Mo2Si4O7(PO4)4 [P-1] was studied in r2SCAN+U, where its elastic constant (C44) equals 40.4 GPa, its elastic constant (C55) equals 46.5 GPa, its elastic constant (C66) equals 16.3 GPa, its elastic constant (C14) equals -12.8 GPa, its elastic constant (C15) equals -0.5 GPa and its elastic constant (C16) equals -11.6 GPa.